Simulation summary

* Rh in #225, large 1-ML-high island on the (110)-oriented surface, no reconstruction, equilibrium shape at 0 K from the energies of steps running along [1$\bar{1}$0], [1$\bar{1}$2] and [001]: LDA on rescaled PBEsol geometries (remark: the same calculation in r2SCAN+rVV10 missed its lab check; not converged with the slab's thickness or the k-mesh; sensitive to numerical error, as the lowest step costs so little) ratio of the island's greatest width to its least 303.19, share of the island's perimeter (taken by the step along [1-10]) 100 %, share of the island's perimeter (taken by the step along [1-12]) 0.0 %, share of the island's perimeter (taken by the step along [001]) 0.0 %